{"compound": "a-SiO2 surface, OH coverage 4.1 nm⁻²", "system": "reaction O-H* + O-SiH(NMe2)2* → (O)2SiH(NMe2)* + HNMe2 (later ligand exchange; following O-H* + SiH(NMe2)3 → O-SiH(NMe2)2* + HNMe2; the grafted Si is bonded to one O of the surface), A = 1.45 nm² per surface cell", "method": "ωB97M-V//r2SCAN+rVV10 with a CCSD(T) cluster correction", "remark": "r2SCAN+rVV10 missed its lab check on barriers; one patch of a glass that a learned potential made", "activation barrier [eV]": 0.58, "reverse barrier (from the adsorbed products) [eV]": 0.76}
{"compound": "otherwise clean GaAs(110)", "system": "reaction H2(g) + CH3* → H* + CH4(g) (exchange with a surface group; the molecule's H atom bonds to the surface group's C atom, and the rest of the molecule stays on the surface) at a surface Ga atom, a neighbouring As bears H, 1.35 nm² cell", "method": "RPBE//r2SCAN+rVV10", "remark": "not checked against measurements", "activation barrier (from the adsorbed state) [eV]": 1.49, "transition-state energy (relative to the separated reactants) [eV]": 1.56, "reverse barrier (from the adsorbed products) [eV]": 1.65, "overall barrier (largest rise from any state to a later one, desorption included) [eV]": 1.56}